Within r²SCAN molecular dynamics, the recoil ejection of F from the surface of fluorinated monoclinic HfO2(001), with 7.6 bridging F per nm², then modified (added HF: 0.9 per nm²) (PKA: outermost F with 1 F–Hf bond to the surface, E$_{PKA}$ = 8.155 eV, direction: outward normal, cell: 1.06 nm², temperature: 0 K, one trajectory) (remark: the fragment may still share charge with the slab where its flight was stopped) is found to have an atomic-sphere magnetic moment of the F at t = 6.09 fs of 0.00 μ_B, an atomic-sphere magnetic moment of the F at t = 12.93 fs of 0.00 μ_B, an atomic-sphere magnetic moment of the F at t = 19.37 fs of 0.00 μ_B, an atomic-sphere magnetic moment of the F at t = 28.06 fs of 0.00 μ_B, an atomic-sphere magnetic moment of the F at t = 37.06 fs of 0.00 μ_B and an atomic-sphere magnetic moment of the F at t = 47.56 fs of 0.26 μ_B.